ZnO [F-43m, cubic], under 10 GPa pressure by GGA-PBEsol → compression modulus 190 GPa [expt.: ZnO (wurtzite, P63mc) at ambient pressure: bulk modulus = 142.4 GPa]
LiIr [P-6m2, hexagonal] by PET-OMAD-S (machine-learned potential) → C44 28.47 GPa, VRH Poisson's ratio 0.315, polycrystalline longitudinal sound velocity 4.297 km/s, polycrystalline shear wave velocity 2.233 km/s, Debye temperature from elastic wave velocities 315.4 K